First-principles data

The (3 3 1) surface plane of tungsten molybdenum silicide (W24Mo7Si) (Fm-3m) was studied in r2SCAN, where its specific surface energy equals 3.52 J/m^2.
The (0 0 1) surface plane of zirconium niobium carbide (Zr4NbC5) (I4/mmm) was studied in r2SCAN, where its specific surface energy equals 1.66 J/m^2.